Computed values

Ag2BaSiTe4(010) in I222, No. 23 by the study of adsorption in HSE06 (starting from r2SCAN+rVV10's structures) -> energy of oxygen adsorption with the Heyd–Scuseria–Ernzerhof (HSE06) functional 0.73 eV, energy of sulfur adsorption with the Heyd–Scuseria–Ernzerhof (HSE06) functional 0.30 eV, oxygen adsorption energy minus sulfur adsorption energy with the HSE06 hybrid functional 0.43 eV
intermetallic HfRhGa(11-21) in P-62m, No. 189 by the study of adsorption in HSE06 (starting from r2SCAN's structures) (remark: on one of two sides that nearly tie) -> energy of oxygen adsorption with the Heyd–Scuseria–Ernzerhof (HSE06) functional -1.872 eV
lithium iron gallium oxide (Li2FeGaO4) in Pc, No. 7, (010) surface by the study of adsorption in HSE06 (starting from r2SCAN's structures) -> energy of oxygen adsorption with the Heyd–Scuseria–Ernzerhof (HSE06) functional 3.76 eV
sulvanite-type copper vanadium telluride(100) in P-43m, No. 215 by the study of adsorption in HSE06 (starting from r2SCAN+rVV10's structures) -> energy of oxygen adsorption with the Heyd–Scuseria–Ernzerhof (HSE06) functional 1.47 eV, energy of sulfur adsorption with the Heyd–Scuseria–Ernzerhof (HSE06) functional 0.52 eV, oxygen adsorption energy minus sulfur adsorption energy with the HSE06 hybrid functional 0.96 eV
MgBe2Se3 in Cmc21, (010) surface by the study of adsorption in HSE06 (starting from r2SCAN+rVV10's structures) -> energy of oxygen adsorption with the Heyd–Scuseria–Ernzerhof (HSE06) functional 1.43 eV, energy of sulfur adsorption with the Heyd–Scuseria–Ernzerhof (HSE06) functional 0.49 eV, oxygen adsorption energy minus sulfur adsorption energy with the HSE06 hybrid functional 0.94 eV
tantalum aluminum carbide (Ta4AlC3) in P63/mmc, No. 194, (0001) surface by the study of adsorption in HSE06 (starting from r2SCAN's structures) -> energy of oxygen adsorption with the Heyd–Scuseria–Ernzerhof (HSE06) functional -1.991 eV
tantalum germanide (Ta2Ge) in I4/mmm, No. 139, (110) surface by the study of adsorption in HSE06 (starting from r2SCAN's structures) -> energy of oxygen adsorption with the Heyd–Scuseria–Ernzerhof (HSE06) functional -2.061 eV
chalcopyrite zinc germanium arsenide(110) in I-42d, No. 122 by the study of adsorption in HSE06 (starting from r2SCAN+rVV10's structures) -> energy of oxygen adsorption with the Heyd–Scuseria–Ernzerhof (HSE06) functional 1.14 eV, energy of sulfur adsorption with the Heyd–Scuseria–Ernzerhof (HSE06) functional 0.05 eV, oxygen adsorption energy minus sulfur adsorption energy with the HSE06 hybrid functional 1.09 eV
lead tin telluride (Pb7SnTe8) in Fm-3m, No. 225, (100) surface by the study of adsorption in HSE06 (starting from r2SCAN+rVV10's structures) -> energy of oxygen adsorption with the Heyd–Scuseria–Ernzerhof (HSE06) functional 2.19 eV
CuGe2P3(010) in Cc, No. 9 by the study of adsorption in HSE06 (starting from r2SCAN's structures) -> energy of oxygen adsorption with the Heyd–Scuseria–Ernzerhof (HSE06) functional 0.67 eV, energy of sulfur adsorption with the Heyd–Scuseria–Ernzerhof (HSE06) functional 0.10 eV, oxygen adsorption energy minus sulfur adsorption energy with the HSE06 hybrid functional 0.58 eV
titanium chromium carbide (TiCrC2) in P63/mmc, No. 194, (10-10) surface by the study of adsorption in HSE06 (starting from r2SCAN's structures) -> energy of oxygen adsorption with the Heyd–Scuseria–Ernzerhof (HSE06) functional -0.617 eV
Sc2Hf3N4 in P-3m1, (10-13) surface by the study of adsorption in HSE06 (starting from r2SCAN's structures) -> energy of oxygen adsorption with the Heyd–Scuseria–Ernzerhof (HSE06) functional -3.582 eV